| crystal | space group | case | method | remark | result |
|---|---|---|---|---|---|
| bare, unpassivated (0001) surface of the α polymorph of Al2O3 | - | surface Al atom (bonded to 3 O, and to O of the adsorbate; 0.3 Å above the adsorbate-free surface's top heavy atom) beside intact adsorbed WOCl4, coverage 0.73 per nm² | PBEsol ΔSCF on r²SCAN+rVV10 geometries | its lab check passed, but had no case like this; partly dissociated, with a bond stretched by over 18%; its calibration, in a metal, may not carry over; at best metastable, as a reacted form is lower; a bond of the surface opens | core-level Al 2p3/2 binding energy (from the vacuum level of the adsorbate-free surface, calibrated to one measured line) 78.64 eV |
| indium antimonide-I | - | Ca-on-In substitution | HSE06 hybrid DFT | a charge may not be stable; this method missed its lab check | highest stable charge 0.00 e; lowest stable charge -1 e |
| a single Pt adatom on Ru(0001) under 3% of biaxial compression | - | - | r²SCAN+rVV10 | - | distance to the nearest Ru atom (at the easiest hop's saddle) 2.48 Å; height above the clean surface's outermost atom (at the easiest hop's saddle) 2.07 Å; Bader charge (at the easiest hop's saddle) -0.37 e; magnitude of its Hirshfeld spin moment (at the easiest hop's saddle) 0.00 μB |
| wet chemical oxidation of the Al-Sb bond in AlSb (cluster model AlCl2(H2O)-SbH2) by aqueous H2O2 | - | 3 further explicit waters, etchant at 1 mol/L, multistep oxidation | PBE0-D3(BJ)/SMD//B3LYP-D4 | this method missed its lab check; the metal has fewer neighbors than in many solids, so may react far more easily than its film; the metal may hold too few waters; ωB97M-V's barriers on metals are below measured ones | Gibbs energy barrier at 25 °C (largest rise from the reactants or any minimum reached first) 35.5 kJ/mol; log10 of the Eyring rate per bond in s⁻¹ (25 °C, 1 mol/L of etchant) 6.6 |
| first TS for cleaving the Si-O bond of an organosilicate low-k cluster, Si(CH3)2(OH)-OSi(OH)3, by aqueous H2F3⁻ | - | 3 further explicit waters, etchant at 1 mol/L, associative path; at this point: Si-F forms and H transfer | ωB97M-V/SMD//B3LYP-D4 | - | Si-O Wiberg bond order (bond to the leaving group) 0.53; intrinsic atomic orbital charge on the central Si 1.69 e; intrinsic atomic orbital charge on the leaving O -0.97 e; Si-F Wiberg bond order (forming bond) 0.21 |
| (001) surface of SnF4 | - | reaction Sn* + 4 F* + 4 CH3OH(g) → Sn vacancy + Sn(OCH3)4(g) + 4 HF(g) at a top Sn atom (originally bonded to 6 F), 1.65 nm² cell | HSE06-D3(BJ)//r²SCAN+rVV10 | r2SCAN+rVV10 missed its lab check on which materials etch | overall reaction energy per atom removed 5.17 eV |
| tetragonal germania | - | N-vacancy pair (N_O–V_O), charge -1, C1 symmetry, local vibrational mode: the only one | r2SCAN meta-GGA | its lab check passed, but had no case like this | harmonic wavenumber 970 cm-1; harmonic wavenumber (¹⁵N in place of ¹⁴N at the defect's N) 944 cm-1; harmonic wavenumber (¹⁸O in place of ¹⁶O at a nearby O) 966 cm-1 |
| Si3N4 on the polar faces of Al0.25Ga0.75N | - | Ga atom (bonded to 3 N at 1.89 Å; 4.4 Å from the defect's centre; 1.0 Å into the Al0.25Ga0.75N from the interface at the metal face (0001) of Al0.25Ga0.75N) at interstitial H (charge +1; 1.8 Å into the amorphous Si3N4 from the interface at the metal face (0001) of Al0.25Ga0.75N) in a stack | HSE06 hybrid DFT | one small model of the interface; includes a wider rearrangement of the stack; a bond of the stack has broken | intrinsic-atomic-orbital (IAO) charge of Ga (ground state) 0.92 e |
| bare tetragonal SrTiO3(001), TiO2-ended | - | ordered monolayer of the amine C4H11N (R-NH2 → RNH2*, R = butyl), 3.3 molecules per nm², 1 per cell | BEEF-vdW on rev-vdW-DF2 geometries | this kind of calculation missed its lab check; such changes were mostly too negative | change in work function on coating (the step in the vacuum level, with no band bending) -2.12 eV |
| sinoite (disilicon dinitride oxide) | - | B-O pair (B_Si–O_N), charge +1, spin 1/2, about C1 symmetry, nucleus: Si with 1 O at 1.61 Å and 3 N at 1.70 to 1.84 Å, 1.84 Å from the atom with the most spin | HSE06 hybrid DFT | - | net spin on the atom (in its Voronoi cell) -0.007 electrons; net s spin on the atom (in its PAW sphere) -0.003 electrons; net p spin on the atom (in its PAW sphere) -0.009 electrons |
| NH3(ads) → NH2(ads) + H(ads) on acetylacetonate-covered Ir(211) (1.6 ligands/nm²) | - | 1.82 nm² cell, acac: acetylacetonate | rev-vdW-DF2 | this method missed its lab check on clean surfaces' barriers; the layer has a lower arrangement that the search missed; counts from the reactant's rearranged layer; the search may have missed a lower arrangement of the layer; any barrier to entering the layer is left out | energy of the transition state relative to the gas-phase reactant -0.31 eV |
| monoclinic HfO2 | P21/c | N on O's site next to Sc on Hf's site, charge +1, spin 1/2, on the O site with 3 Hf at a mean 2.08 Å, about C1 symmetry, nucleus: Hf with 6 O at 2.05 to 2.24 Å and 1 N at 2.22 Å, 2.22 Å from the atom with the most spin | PBEsol on HSE06 geometries | - | net spin on the atom (in its Voronoi cell) -0.002 electrons |